{"formula": "Sc3GaO4", "sg": "P-1, No. 2", "xc": "r²SCAN", "energy of formation [eV per atom]": -3.21}
{"formula": "Sr2Ca3O5", "sg": "P2_1/m, No. 11", "xc": "r²SCAN", "energy of formation [eV per atom]": -3.09}